{"formula": "Al(C2H5)3 on the Al/Ir-terminated (110) surface of IrAl", "xc": "detailed balance with unit sticking on optB88-vdW//rev-vdW-DF2", "remark": "the same calculation in rev-vdW-DF2 missed its lab check on binding energies; a bond is so stretched that an adsorbate may be little more than its pieces; some starts fell apart, so it may be short-lived", "base-10 logarithm of the desorption rate constant in s⁻¹ at 200 °C": -2.2, "base-10 logarithm of the desorption rate constant in s⁻¹ at 300 °C": 1.4, "base-10 logarithm of the desorption rate constant in s⁻¹ at 400 °C": 3.9}
{"formula": "Mo3NiB3", "sg": "Cmcm", "case": "crystal structure from r²SCAN, cell edges a, b, c in order of increasing length", "xc": "r2SCAN+SOC", "Fermi velocity averaged over the Fermi surface [×10⁵ m/s]": 4.30}
{"formula": "wurtzite Al0.83Sc0.17N containing 4.17 at.% indium relative to total cations", "case": "unstressed, disorder represented by a single Al38Sc8In2N48 quasirandom cell", "xc": "PBEsol", "open-circuit LA velocity along c, vL^D [km s⁻¹]": 9.24}
{"formula": "AlMe2Cl adsorbed on GaAs(100)-(2×2), ending in As dimers with one H each", "case": "molecularly adsorbed at 0.78 per nm²", "xc": "r2SCAN+rVV10", "deformation energy of the surface [eV]": 0.13, "adsorbate distortion energy [eV]": 0.32, "adsorbate-surface interaction energy relative to the deformed fragments [eV]": -1.58, "E_ads,nl (nonlocal dispersion part of the adsorption energy) [eV]": -0.34}
{"formula": "aqueous conversion of [In(C4H4O5)(H2O)3]⁺ (octahedral, singlet, ligand bound by 1 alcohol OH and 2 carboxyl O, protonated at coordinated alcohol O) to [In(C4H5O5)(OH)(H2O)4]⁺ (octahedral, singlet, ligand bound by 1 carboxyl O, protonated at alcohol O and carboxyl O)", "case": "balanced by liquid water; ligand, in any protonation state: L-malate", "xc": "ωB97M-V/SMD//B3LYP-D4 with 12 explicit outer waters and a learned potential's vibrations", "remark": "not checked against measurements; unsure by about 10 kJ/mol", "ΔG⦵ at 25 °C [kJ mol⁻¹]": 28.0}
{"formula": "gaseous VI3", "xc": "ωB97M-V//PBE0-D3(BJ)", "triplet → BS singlet spin-state energy ΔE [kJ mol⁻¹]": 43.7}
{"formula": "the reaction Ni(acac)2* → Ni(acac)* + acac* on Si-terminated NiSi2(111)", "case": "acac: acetylacetonate", "xc": "harmonic transition-state theory on rev-vdW-DF2", "remark": "this method missed its lab check on barriers; no saddle, and the path may rise further", "log10 of the forward rate constant in s⁻¹ at 200 °C": 9.5, "log10 of the forward rate constant in s⁻¹ at 300 °C": 9.7, "log10 of the forward rate constant in s⁻¹ at 400 °C": 9.9, "log10(k_rev/s⁻¹) at 300 °C, per site at unit coverages": -5.0, "log10 of the reaction probability per incident gas molecule at 300 °C": 0.0}
{"formula": "pristine Mo(110) surface", "case": "reaction SiH2Cl2 → SiH2Cl* + Cl* (dissociative adsorption), cell cross-section 1.12 nm² parallel to the surface", "xc": "RPBE//r2SCAN+rVV10", "remark": "r2SCAN+rVV10 missed its lab check on barriers; a lower path may exist", "activation energy from the adsorbed state [eV]": 0.02, "ΔE‡ measured from the infinitely separated reactants [eV]": -1.62, "reverse barrier height Eb,rev [eV]": 0.88}
{"formula": "the reaction MoO2Cl2* → MoO2Cl* + Cl* on Si-terminated tetragonal MoSi2(112)", "xc": "rev-vdW-DF2", "remark": "this method puts whole depositions too far uphill; the surface itself rearranges", "ΔE_rxn (species adsorbed separately) [eV]": -1.05}
{"formula": "bare monoclinic WO3(001) substrate", "case": "ordered monolayer of the thiol C12H26S (R-SH → RS* + H*, R = dodecyl, H* on a surface anion), molecular coverage 3.69 nm⁻², 2 per periodic cell", "xc": "rev-vdW-DF2", "remark": "this kind of calculation missed its lab check; such tilts were far too large; protons moved, so the layer isn't quite the equation's product", "tail tilt ⟨θ⟩ from the surface normal [°]": 49}
{"formula": "Ru(0001) with 1.0 Cl per nm² on its terrace", "case": "etch step *RuO2 + *Cl → RuO2Cl(g) (the Ru is an adatom, and takes Cl from the terrace), 1.01 nm² cell", "xc": "r2SCAN+rVV10", "remark": "a structure isn't fully relaxed", "ΔZPE‡ (relative to the start of the reaction path) [eV]": -0.03}
{"formula": "isolated neutral Cd–Hf atom pair", "case": "lowest state found, a positive value means Hf is the positive end of the dipole", "xc": "scalar-relativistic r2SCAN", "dipole moment μ at an interatomic distance of 1.5 Å [D]": 3.33, "dipole moment μ at an interatomic distance of 1.6 Å [D]": 3.16, "dipole moment μ at an interatomic distance of 1.8 Å [D]": 2.65, "dipole moment μ at an interatomic distance of 2 Å [D]": 2.15, "dipole moment μ at an interatomic distance of 2.2 Å [D]": 0.68, "dipole moment μ at an interatomic distance of 2.4 Å [D]": 0.45}
{"formula": "aqueous C6H6O", "case": "singlet; ligand, in any protonation state: phenolate", "xc": "ωB97M-V/SMD//B3LYP-D4 with no outer waters", "partial charge on the most negative donor atom from intrinsic atomic orbital analysis [e]": -0.57, "IAO charge on the most positive H [e]": 0.419}
{"formula": "hydrolysis of the Si–C bond in SiF3-CH(SiH3)2 (a cluster model of SiC or SiCO) by water in aqueous solution", "case": "pure water, 3 explicit water molecules added, via the associative pathway", "xc": "ωB97M-V/SMD//B3LYP-D4", "remark": "this method missed its lab check", "ΔG‡ at 25 °C (maximum rise in G from the reactants or any prior minimum) [kJ mol⁻¹]": 143.6, "base-10 logarithm of the per-bond Eyring rate (s⁻¹) in neat water at 25 °C": -12.4}
{"formula": "tungsten disilicide", "sg": "I4/mmm", "case": "C11b-type structure, fully relaxed shear deformation in the (013)[100] system", "xc": "r²SCAN", "strain perpendicular to the slip plane at a shear strain of 19% [%]": 3.5, "strain perpendicular to the slip plane at a shear strain of 21% [%]": 4.4, "strain perpendicular to the slip plane at a shear strain of 24.5% [%]": 5.9}
{"formula": "ruthenium aluminide", "sg": "Pm-3m", "case": "freestanding 0.63 nm thick membrane with (110) surface orientation, made, thickness: 3 atomic layers, top-side adsorbate: ordered F at 7.9 atoms/nm², temperature: 300 K, transport direction: [001]", "xc": "RPBE on rescaled r2SCAN geometries", "remark": "not checked against measurements", "width-normalised ballistic conductance for a chemical potential shift of -0.2 eV [G₀/nm]": 11.2, "width-normalised ballistic conductance for a chemical potential shift of -0.1 eV [G₀/nm]": 9.35, "width-normalised ballistic conductance for a chemical potential shift of +0.1 eV [G₀/nm]": 6.86, "width-normalised ballistic conductance for a chemical potential shift of +0.2 eV [G₀/nm]": 7.12}